With GGA-PBEsol, we obtain for Li3Al2Bi2 (C2/m) ((100) biaxial strain, ε = -1.6%) a distance from Bi to its farthest first-shell neighbor of 2.964 angstrom and a (100) out-of-plane strain of 1.393 %.

Calculations on bismuth-IV (Cmce) ((001) biaxial strain, ε = -0.8%) with GGA-PBEsol yield a distance from Bi to its farthest first-shell neighbor of 3.671 angstrom and a (001) out-of-plane strain of 0.753 %.